{"formula": "Si₃N₄ on polar Al₀.₂₅Ga₀.₇₅N surfaces", "case": "Si atom (bonded to 4 N at 1.66 to 1.86 Å; 3.1 Å from the defect's centre; 3.2 Å into the amorphous Si3N4 from the interface at the metal face (0001) of Al0.25Ga0.75N) at an N vacancy (charge +3; 5.3 Å into the amorphous Si3N4 from the interface at the N face (000-1) of Al0.25Ga0.75N) in a stack", "xc": "r²SCAN ΔSCF on HSE06 geometries", "remark": "atoms' shifts narrowly missed their lab check; one small model of the interface; includes a wider rearrangement of the stack; atoms move off their sites; the frozen core made Si's shifts 12% too large in test molecules", "core-level Si 2p binding-energy shift (relative to the same atom without the defect) [eV]": 1.29}
{"formula": "reaction MoH2Cp2* → MoH2(Cp)* + (Cp)* on Si-terminated Mo5Si3(110)", "xc": "harmonic transition-state theory on r²SCAN+rVV10//rev-vdW-DF2", "remark": "the same calculation in rev-vdW-DF2 missed its lab check on barriers; the saddle has no imaginary mode on a rigid slab; DFT didn't follow the whole path", "log10 of the forward rate constant in s⁻¹ (200 °C)": 10.2, "log10 of the forward rate constant in s⁻¹ (300 °C)": 10.8, "log10 of the forward rate constant in s⁻¹ (400 °C)": 11.2, "log10 of the backward rate constant in s⁻¹ (300 °C, per site at unit coverages)": -3.0, "log10 of the reaction probability per collision from the gas (300 °C)": 0.0}
{"formula": "one Hf_N substitutional defect at 2.1 Å depth under the TiN(100) surface", "case": "Hf relaxes off the site", "xc": "rev-vdW-DF2", "remark": "metastable, as a structure with a displaced host atom lies over 1 eV lower", "height of Hf above the clean surface's top atoms [Å]": -2.71, "displacement of Hf from the lattice site [Å]": 1.12, "distance from Hf to the nearest N [Å]": 2.08, "distance from Hf to the nearest Ti [Å]": 2.22, "Bader charge of Hf [e]": 0.61, "largest displacement of a host atom [Å]": 1.07}
{"formula": "GeO₂ glass", "case": "one H2 molecule, at one cell's lowest site, centred 2.89 Å from the nearest atom of the undisturbed glass, closest contact H to O 2.75 Å", "xc": "rev-vdW-DF2 on r²SCAN+rVV10 geometries", "remark": "not checked against measurements; a learned potential made the glass", "solution energy (from the free gas, negative if bound) [eV]": -0.13}
{"formula": "ZnO (zinc oxide)", "case": "Tc-on-Zn substitution, net spin 3 μB at charge +2 and 4 μB at charge +1, in a metastable form at charge +2", "xc": "DFT-HSE06", "remark": "such barriers missed their lab check, and real ones can be far lower", "classical capture barrier from the configuration-coordinate curves (hole capture at charge +1) [eV]": 0.17}
{"formula": "clean Al(111)", "case": "surface Al atom (bonded to 9 Al, and to W of the adsorbate; 0.1 Å below the adsorbate-free surface's top heavy atom) beside the adsorbed product of the step WF5* → WF4* + F* (earlier: WF6 dissociates at its bond to F), coverage 0.91 per nm²", "xc": "r²SCAN ΔSCF on r²SCAN+rVV10 geometries", "remark": "its lab check passed, but had no case like this; not fully relaxed in its magnetic state; may be in another magnetic state; the product may have lower forms", "core-level Al 2p3/2 binding energy (from the Fermi level, calibrated to one measured line) [eV]": 72.35, "core-level Al 2p3/2 binding-energy shift (relative to the substrate's own line) [eV]": -0.30, "initial-state part of the Al 2p3/2 shift (relative to the substrate's own line) [eV]": -0.36, "final-state (screening) part of the Al 2p3/2 shift (relative to the substrate's own line) [eV]": 0.06}
{"formula": "vapor-phase ligand metathesis of TiHF₃ with AlH₃ giving TiH₂F₂ and AlH₂F", "xc": "collision-limit rate theory on r²SCAN-D4//ωB97X-D3(BJ)", "remark": "not checked against measurements; no saddle was found, and the real rate may be far lower; one step's saddle wasn't found in DFT", "log10 of an upper bound on the rate constant in cm³ molecule⁻¹ s⁻¹ (100 °C, high-pressure limit)": -14.1, "log10 of an upper bound on the rate constant in cm³ molecule⁻¹ s⁻¹ (200 °C, high-pressure limit)": -12.8, "log10 of an upper bound on the rate constant in cm³ molecule⁻¹ s⁻¹ (300 °C, high-pressure limit)": -12.0, "log10 of an upper bound on the rate constant in cm³ molecule⁻¹ s⁻¹ (400 °C, high-pressure limit)": -11.5}
{"formula": "W(110), with half a layer of O in threefold hollows (2×1)", "case": "surface W atom (bonded to O and 10 W, and to O of the adsorbate; 1.0 Å below the adsorbate-free surface's top heavy atom; one of 2 alike) beside the adsorbed product of the step MoO2Cl2 → MoO2Cl* + Cl*, coverage 0.88 per nm²", "xc": "RPBE ΔSCF on r²SCAN+rVV10 geometries", "remark": "its lab check passed, but had no case like this; the product may have lower forms", "core-level W 4f7/2 binding energy (from the Fermi level, calibrated to one measured line) [eV]": 31.76, "core-level W 4f7/2 binding-energy shift (relative to the substrate's own line) [eV]": 0.37}
{"formula": "Ge-I", "case": "N–Ga defect pair (NGe–GaGe), at the measured lattice, charge -1, spin 1/2, about C3v symmetry, nucleus: Ge with 4 Ge at 2.45 to 2.46 Å, 9.67 Å from the atom with the most spin, mean of 3 alike", "xc": "r²SCAN on HSE06 geometries", "remark": "the cell is far too small for this state; sensitive to the k-mesh; rough, as it's sensitive to the k-mesh; the isotropic part lacks core polarization", "isotropic ⁷³Ge hyperfine coupling a [MHz]": -6.84, "axial ⁷³Ge hyperfine coupling b (A∥ = a + 2b) [MHz]": -0.17}
{"formula": "TeO₂ glass", "case": "reaction Te-O + H2O → Te-OH + H-O of one molecule with one Te-O bond, at one 1.86 Å bond picked as typical, with the attacked Te bonded to 4 O, and the leaving O to 2 Te at an angle of 156° to the bond", "xc": "r²SCAN+rVV10", "remark": "a learned potential made the glass", "zero-point correction to the energy of the molecule beside the bond before it reacts (relative to the free gas and the empty glass) [eV]": 0.11, "zero-point correction to the reaction energy (from the free gas and the empty glass) [eV]": 0.12}
{"formula": "a-In-Zn-O (cation ratio In:Zn = 1:2)", "case": "O atom (neighbours Zn at 2.01 Å (which has 4 O), Zn at 2.01 Å (5 O), In at 2.14 Å (6 O), In at 2.22 Å (6 O); 3.49 Å from the defect) at an O vacancy holding one H (charge +1; as H on metal; the missing O was bonded to 2 In and 2 Zn; nearest metals Zn at 1.9 Å, In at 2.1 Å, In at 2.2 Å, Zn at 2.7 Å and Zn at 3.4 Å)", "xc": "HSE06 ΔSCF on r²SCAN geometries", "remark": "not checked against measurements; a learned potential made the glass; includes a lasting rearrangement of the glass; without the cell's charged background, about 0.2 eV higher per unit of positive charge", "core-level O 1s binding-energy shift (relative to its element's mean in the defect-free film) [eV]": -0.24}
{"formula": "zinc-blende ZnS(110), with one H2S for each top Zn, a third of them split into SH and H", "case": "In atom (in C2H6In; bonded to 2 C, and to 2 S of the surface) of the adsorbed product of the step S-H* + InMe3 → S-InMe2* + CH4, coverage 0.82 per nm²", "xc": "PBEsol ΔSCF on r²SCAN+rVV10 geometries", "remark": "not checked against measurements; the surface is metastable, as it has a lower form; the product may have lower forms", "core-level In 3d5/2 binding-energy shift (relative to In bonded to 3 C in gaseous InMe3) [eV]": -1.15}